DFT results

Crystal	Space group	Case	Method	Remark	Calculated E<sub>g</sub> [eV]
Ag1 Li1 O6 Sb2	R32	-	HSE06@PBE	doubtful: the step to a band edge, which was taken from another method's bands, may not hold here	1.32
iridium ruthenium chloride (IrRuCl<sub>6</sub>)	-	freestanding sheet, uniaxial strain ε<sub>xx</sub> = +2%, x ∥ shortest lattice vector	LDA (VWN)	-	0.00